Simulation summary

crystal & space group & functional & energy of mixing from TiW5Al2 and TiW5Cu2 in the P-4m2 structure [meV/atom] \\
\hline
CuAlW₅Ti & No. 25 & SevenNet-0 (machine-learned potential) & -47.36 \\
CuAl₃W₁₀Ti₂ & No. 42 & SevenNet-0 (machine-learned potential) & -29.52 \\